Task: estimate the harmonic transition-state theory on rev-vdW-DF2 result for the reaction NiCp(NO)* → Ni(NO)* + (Cp)* on Ni/Si-terminated NiSi(111) precovered with 2.6 N(CH3)2 per nm² (1.16 nm² cell) (remark: this method missed its lab check on clean surfaces' barriers; the layer rearranges into a higher form than its reference, and a lower one may exist; an adsorbed state may be short-lived; the path may rise further; only an estimate, as no saddle converged; may be too fast, as any rise to the separated fragments isn't counted).
Answer: log10(k_f/s⁻¹) at 200 °C -3.6, log10(k_f/s⁻¹) at 300 °C -0.8 and log10(k_f/s⁻¹) at 400 °C 1.2